Computed values

| crystal | method | remark | result |
|---|---|---|---|
| K adatom on free-standing monolayer 2H-MoSe2 | r2SCAN+rVV10 | depends on the cell's size; a carrier spreads over the cell; not checked against measurements | defect formation energy in the neutral charge state, with the K chemical potential set by bcc K -0.80 eV |
| vanadium on W's site in free-standing monolayer WS2 (2H) under 4% biaxial tension | r2SCAN+rVV10 | a lower bound, as the guest's own compounds aren't counted; not checked against measurements | neutral defect formation energy (W-rich, V from bcc V) -0.35 eV; neutral defect formation energy (S-rich, V from bcc V) -2.74 eV |
| NH2 substituting for Se in freestanding monolayer 2H-WSe2 | rev-vdW-DF2 | not checked against measurements | formation energy when neutral (from N2 gas, H2 gas and solid Se) 1.12 eV |
| Cu substituting for Te in free-standing monolayer 2H-MoTe2 | rev-vdW-DF2 | not checked against measurements | formation energy when neutral (from fcc Cu and solid Te) 2.70 eV |
| Y substituting for Mo adjacent to V_S in free-standing monolayer 2H-MoS2 | r2SCAN+rVV10 | not checked against measurements | formation energy when neutral (from hcp Y, bcc Mo and α-S) 3.15 eV |